Computed values

| crystal | functional | result |
|---|---|---|
| substitutional Zr on the Mo site with an adjacent H adatom in freestanding single-layer 2H-MoSe2 | r2SCAN+rVV10 | favoured charge state q for E_F in the middle of the gap -1 e |
| C on an inner site of N in free-standing monolayer WSi2N4 | dielectric-dependent range-separated hybrid r2SCAN | favoured charge state q for E_F in the middle of the gap -1 e; maximum stable defect charge q_max 0.00 e; minimum stable charge state -1 e |
| CH on Se's site in free-standing monolayer 1T-ZrSe2 | r2SCAN+rVV10 | favoured charge state q for E_F in the middle of the gap -1 e |
| selenium substituting for sulfur in a free-standing black-phosphorus-like puckered SnS monolayer | rev-vdW-DF2 | favoured charge state q for E_F in the middle of the gap 0.00 e |